Computed values

We ran r2SCAN+U on YFe(BO₃)₂ (space group R32) and found that its crystallographic density Dx is 4.18 g/cc and its decomposition energy (negative if stable) is 32 meV atom⁻¹.